DFT results

Within LDA, Pb5C4Ge (space group R3m) (at 1.5 GPa) is found to have a unit-cell edge length a of 3.773 Å, a unit-cell parameter c of 48.32 Å, a ρ_calc of 9.673 g/cc, a mean nearest-neighbour (NN) spacing of 2.302 Å, a shortest C nearest-neighbour distance of 2.237 Å and a longest C–neighbour distance in the first coordination sphere of 2.302 Å.